Computed values

Q: What does RPBE//rev-vdW-DF2 give for MoO2I2 adsorbed on Si-terminated tetragonal MoSi2(112) (remark: the same calculation in rev-vdW-DF2 missed its lab check; the surface itself rearranges; some starts fell apart, so it may be short-lived)?
A: The adsorption energy (negative values indicate binding) is -1.44 eV and the formation energy ΔEf with respect to solid molybdenum and gaseous HI, H2O and H2 is -2.27 eV.

Task: estimate the RPBE//rev-vdW-DF2 result for cyclo[CH2CH2CH2CH2CH2CH2CH2CH2] adsorbed on Rh(211) (remark: the same calculation in rev-vdW-DF2 missed its lab check).
Answer: adsorption energy (negative values indicate binding) 0.45 eV and formation energy referenced to gas-phase CH4 and H2 7.25 eV

Q: What does vdW-DF2 give for SiMe3F adsorbed on bare Cu(111) (coverage 1.14 per nm², intact) (remark: the same calculation in r2SCAN+rVV10 missed its lab check)?
A: The E_ads (negative for stable adsorption) is -0.34 eV.

Task: estimate the r2SCAN+rVV10 result for W(NtBu)2(NMe2)2 adsorbed on bare Si(100), with buckled dimers (p(2×2)) (coverage 0.42 per nm², intact) (remark: this method missed its lab check; the gap nearly closes, so it's sensitive to the cell and method).
Answer: E_ads (negative for stable adsorption) -4.51 eV

Q: What does ωB97M-V//r2SCAN+rVV10 give for octafluorocyclobutane adsorbed on bare rutile SnO2(110) (coverage 0.78 per nm², intact) (remark: not checked against measurements; depends on the slab's thickness)?
A: The E_ads (negative for stable adsorption) is -0.73 eV.

Task: estimate the RPA+rSE@PBEsol//r2SCAN+rVV10 result for HfCl4 adsorbed on fluorinated anatase TiO2(101), with 5.2 terminal F and 5.2 bridging F per nm² (coverage 0.86 per nm², intact) (remark: not checked against measurements).
Answer: E_ads (negative for stable adsorption) -0.64 eV

Task: estimate the r2SCAN+rVV10 result for Br2(ads) on a-Al2O3, OH site density 7.2 /nm² (coverage 0.90 per nm², intact) (remark: not checked against measurements; one small patch, and a learned potential made the glass; the surface is metastable, as it has a lower form; a bond of the surface opens).
Answer: E_ads (negative for stable adsorption) -1.01 eV

Task: estimate the rev-vdW-DF2 result for 3-hexyne adsorbed on bare TiN(100) (coverage 0.86 per nm², intact) (remark: the same calculation in r2SCAN+rVV10 missed its lab check; a bond of the surface opens).
Answer: E_ads (negative for stable adsorption) -0.72 eV

Task: estimate the rev-vdW-DF2//r2SCAN+rVV10 result for (3-aminopropyl)triethoxysilane adsorbed on hydroxylated monoclinic HfO2(-111), with 2.3 terminal OH and 2.3 bridging OH per nm² (coverage 0.76 per nm², intact) (remark: not checked against measurements; partly dissociated, with a bond stretched by over 18%; a bond of the surface opens).
Answer: E_ads (negative for stable adsorption) -2.34 eV

Task: estimate the RPA+rSE@PBEsol//r2SCAN+rVV10 result for RuO4-adsorbed α-quartz SiO2 (0001) surface, 9.7 geminal silanol groups/nm² (coverage 0.70 per nm², intact) (remark: not checked against measurements).
Answer: E_ads (negative for stable adsorption) -0.37 eV

Q: What does rev-vdW-DF2 give for AsH3 on θ = 0.25 ML O (hcp hollows, 2×2) on Ru(0001) (coverage 0.99 per nm², intact) (remark: not checked against measurements; at best metastable, as a reacted form is lower in r2SCAN+rVV10)?
A: The E_ads (negative for stable adsorption) is -1.44 eV.

Q: What does RPBE//rev-vdW-DF2 give for SiH2F2_ads on iridium (211) (remark: the same calculation in rev-vdW-DF2 missed its lab check; some starts fell apart, so it may be short-lived)?
A: The adsorption energy (negative values indicate binding) is 0.17 eV and the formation energy relative to HF(g), SiH4(g) and H2(g) is -2.04 eV.

Task: estimate the ωB97M-V//r2SCAN+rVV10 result for SiH(NMe2)3 adsorbed on AlN(0001), with NH2 on three in four of the top Al atoms and NH3 on the rest (coverage 1.00 per nm², intact) (remark: not checked against measurements; the slab has an unscreened polarization field).
Answer: E_ads (negative for stable adsorption) -0.71 eV

Q: What does RPBE-D3//r2SCAN+rVV10 give for atomic F adsorbed on fluorinated MgO(111), with 13.1 bridging F per nm² (coverage 1.09 per nm²) (remark: not checked against measurements; the gap nearly closes, so it's sensitive to the cell and method; a bond of the surface opens)?
A: The E_ads (negative for stable adsorption) is -1.35 eV and the adsorption energy relative to ½ F2 is -0.37 eV.

Q: What does RPBE-D3//r2SCAN+rVV10 give for HfCl4 adsorbed on Si0.5Ge0.5(100)-(2×1), with one H on each dimer atom (coverage 0.82 per nm², intact) (remark: not checked against measurements; one random arrangement of the alloy)?
A: The E_ads (negative for stable adsorption) is -0.48 eV.

Q: What does RPBE//rev-vdW-DF2 give for MoOCl2_ads on molybdenum (110) (remark: the same calculation in rev-vdW-DF2 missed its lab check; some starts fell apart, so it may be short-lived)?
A: The adsorption energy (negative values indicate binding) is -3.32 eV and the formation energy ΔEf with respect to solid molybdenum and gaseous HCl, H2O and H2 is -2.75 eV.